Computed values

FeLiS2O8 (C2/m, monoclinic), (100)-plane biaxial strain: +1.5%
functional: PBEsol
volume: 11.8 Å3/atom